Computed values

compound	system	method	remark	integrated IR absorption intensity per cell, polarised along the surface normal [km/mol]
α-cristobalite SiO2(101) with 4.9 single silanols per nm²	band of the symmetric Ru-C stretch of C bonded to O and Ru (one mode per cell) at the reacting site before the step O-Ru(C5H5)(CO)2* + H2O → O-Ru(OH)(CO)2* + CpH (earlier: RuCpEt(CO)2 binds at O-H and loses Et as C2H6), 1.6 nm² cell	r2SCAN+rVV10	not checked against measurements; less sure, as it couples to atoms that were held	0.0